copper(I) dicyanamide in Cmcm, no. 63; HSE06+BSE; lowest direct exciton binding energy 0.512 eV; lowest bright exciton energy 3.095 eV; refractive index n at 589 nm with electron-hole interaction 2.435
SrGeP$_{2}$O$_{8}$ in C2/m, no. 12, +2.4% biaxial strain in the (001) plane; HSE06+BSE; lowest direct exciton binding energy 1.265 eV; power reflection coefficient at 589 nm 7.496 %; index of refraction at 589 nm 1.754
CH4N2S in P21/c; HSE06+BSE; lowest direct exciton binding energy 2.431 eV; lowest bright exciton energy 4.663 eV; refractive index n at 589 nm with electron-hole interaction 1.796 [lab value: refractive index = 1.696 (at 589 nm, greatest principal value)]
TiSnBa$_{2}$O$_{6}$ in Fm-3m, no. 225, -1.5% uniaxial strain along [110]; G0W0+BSE; lowest direct exciton binding energy 0.735 eV; refractive index n at 589 nm with electron-hole interaction 2.288
C$_{3}$BrN in P2$_{1}$/m, no. 11, at 3 GPa; HSE06+BSE; lowest direct exciton binding energy 1.711 eV; refractive index n at 589 nm with electron-hole interaction 2.186
CClAs in I4mm, no. 107; HSE06+BSE; lowest direct exciton binding energy 3.396 eV; lowest bright exciton energy 3.180 eV
Al$_{2}$NaS$_{3}$I in Cm, no. 8; HSE06+BSE; lowest direct exciton binding energy 0.792 eV; refractive index n at 589 nm with electron-hole interaction 2.189
Ga$_{2}$Al$_{2}$ScN$_{5}$ in I-4m2, no. 119; HSE06+BSE; lowest direct exciton binding energy 0.303 eV; refractive index n at 589 nm with electron-hole interaction 2.340
potassium manganese trichloride in Pm-3m, no. 221, at 1 GPa; HSE06+BSE; lowest direct exciton binding energy 1.161 eV; lowest bright exciton energy 4.440 eV; refractive index n at 589 nm with electron-hole interaction 1.810
zinc metaborate in I4/m, no. 87; HSE06+BSE; lowest direct exciton binding energy 0.913 eV; lowest bright exciton energy 5.561 eV; refractive index n at 589 nm with electron-hole interaction 1.763 [lab value: ZnB2O4 (phase not stated): refractive index = 1.673 (at 589 nm, greatest principal value)]
BiScCa$_{2}$O$_{6}$ in Fm-3m, no. 225; G0W0+BSE; lowest direct exciton binding energy 0.619 eV; refractive index n at 589 nm with electron-hole interaction 2.059
Xe in Fm-3m; G0W0+BSE; lowest direct exciton binding energy 1.589 eV; lowest bright exciton energy 7.856 eV; refractive index n at 589 nm with electron-hole interaction 1.488 [lab value: Xe (solid, Fm-3m): exciton binding energy = 1 eV (single crystal, n=1 Frenkel exciton), refractive index = 1.49 (40 K)]